Simulation summary

MoGeSi (P4/mmm), (110) surface, 4.6 Å film by DFT (PBEsol) -> work function Φ 4.53 eV
Hf4TaN4 (I4/m), (001) surface, 6.8 Å film by WC -> theoretical Eg 0.00 eV
Cu3NbS2Te2 (Cmm2) by r2SCAN meta-GGA -> lattice constant a 7.959 Å, unit-cell parameter b 8.290 Å, c-axis lattice parameter 5.693 Å
Sc2CS (P63/mmc), As atom occupying a S lattice site, 1/8 substitution by r2SCAN meta-GGA -> D(E) averaged from about 0.4 eV below to about 0.4 eV above EF 0.139 states/eV per atom